Calculated properties

Compound & System & Method & Remark & Result \\
\hline
single Pb atom on free-standing ML 1T-TiS2 with a top-bottom S vacancy pair at the shortest possible separation & - & HSE06+rVV10 on r2SCAN+rVV10 geometries & not checked against measurements; the empty opening is metastable & barrier to pass through the sheet from where it lands 1.56 eV \\
interstitial O2 molecule in a-InGaZnO of composition In:Ga:Zn = 2:1:1 & adjacent to a void, where the 0 charge state is a spin-triplet O2 molecule with one O coordinated to In at 2.56 Å and the other to no cation, EF at the conduction band edge, with respect to gaseous O2 & HSE06 & a learned potential made the glass; not checked against measurements, and a related check on crystals missed; without dispersion; one site in one model & formation energy (charge 0) 1.10 eV; formation energy (charge -1) 0.32 eV; formation energy (charge -2) -0.18 eV \\
reaction H2* → 2 H* on Ru(10-15) precovered with 1.8 chd per nm² & 1.69 nm² cell, chd: 1,3-cyclohexadiene & RPBE//rev-vdW-DF2 & not checked against measurements; an adsorbed state may be short-lived; it may split as it lands & reaction energy (each species adsorbed separately) -0.65 eV \\
Al–N bond breaking in AlCl2(H2O)-NHAl(OH)2(H2O) (AlN model cluster) by H2O2(aq) with its O–O bond retained & microsolvated by 3 additional H2O, etchant at 1 M, associative route (new group binds the metal first), not the lowest identified & LC-ωPBE-D3(BJ)/SMD//B3LYP-D4 & this method missed its lab check; the metal has fewer neighbors than in many solids, so may react far more easily than its film; the metal may hold too few waters; ωB97M-V's barriers on metals are below measured ones; forms with a further bridge, which can be much lower, were left out & Gibbs energy barrier at 25 °C (largest rise from the reactants or any minimum reached first) 84.4 kJ/mol \\